Computed values

At the r2SCAN meta-GGA level, a K dopant on a Zn site in zinc-blende ZnS shows a shortest K–S bond length, q = +1 of 2.88 angstrom, a magnitude of the K displacement from its lattice site for defect charge +1 of 1.10 angstrom, a shortest K–S bond length, q = 0 of 2.70 angstrom and a magnitude of the K displacement from its lattice site for defect charge 0 of 0.90 angstrom.